Computed values

In-Ga-Zn oxide (amorphous, 5:1:3 metal atomic ratio), Zn atom (neighbours O at 1.92, 1.93 and 1.94 Å; nearest metal Zn at 2.89 Å; 2.0 Å from the defect) at an O vacancy (charge +1; the missing O was bonded to 2 In and 2 Zn; nearest metals Zn at 2.0 Å, Zn at 2.0 Å, In at 2.5 Å, In at 2.7 Å and Zn at 2.8 Å); LAK on r2SCAN geometries (remark: a learned potential made the glass; it may ionize in a larger cell; this form is never the stable one in HSE06); s contribution to the local spin moment in the PAW sphere: 0.017 electrons; atomic p spin population (PAW sphere): 0.025 electrons; d-projected spin population within the atomic PAW sphere: 0.015 electrons